Computed values

compound; space group; case; method; work function Φ [eV]
tetragonal CaLa2Pt2; No. 127; (100) surface plane, 11.9 Å thick layer; r²SCAN+SOC; 2.8
tetragonal SrNi4P2; No. 136; (001) surface plane, 3.5 Å thick layer; vdW-DF-cx; 2.7
HfTaSe2Te2; C2/m; sheet, 2 layers; r²SCAN+D3(BJ)-ATM; 4.5
hexagonal WNi2; No. 191; (10-10) surface plane, 14.0 Å thick layer; AM05; 4.5
monoclinic SrZn2Sn2; No. 11; (100) surface plane, 9.4 Å thick layer; r²SCAN+rVV10; 3.8
orthorhombic NbPdSi; No. 62; (010) surface plane, 3.7 Å thick layer; GGA-PBEsol; 4.5
Ti2NbC; C2/m; (110) surface, 10.3 Å film; HSE; 3.2
Nb5Ge; Cmmm; (010) surface, 20.3 Å film; vdW-DF3-opt1; 5.0
orthorhombic Zr3Sn; No. 63; (001) surface plane, 5.1 Å thick layer; r²SCAN+SOC; 4.0
tetragonal TiMoN; No. 129; (100) surface plane, 6.1 Å thick layer; MS1; 3.4
MnPt2Se6; -; Se-site As (As(Se)) (next to 1 Mn and 2 Pt) in a sheet, 1 of 18 replaced; HSE; 5.7
monoclinic CoAu3Cu2Sn6; No. 12; (100) surface plane, 19.4 Å thick layer; HISS; 4.8